Calculated properties

When C on Ga's site with added H near the interface of Al2O3 on cation-terminated In0.5Ga0.5As(001) (2.9 Å into the In0.5Ga0.5As from interface 1, the upper cation-terminated (001) face of In0.5Ga0.5As against Al2O3) is calculated with TASK (remark: one site in one model; one charge is only metastable; includes a wider rearrangement of the stack; the defect moves or rebonds away from this site; the same calculation in HSE06 missed its lab check), the E_t − E_v (+2/0), In0.5Ga0.5As is -0.12 eV, the E_t − E_v (+1/0), In0.5Ga0.5As is -0.72 eV, the E_t − E_v (0/-1), In0.5Ga0.5As is 2.13 eV and the E_t − E_v (0/-2), In0.5Ga0.5As is 1.42 eV.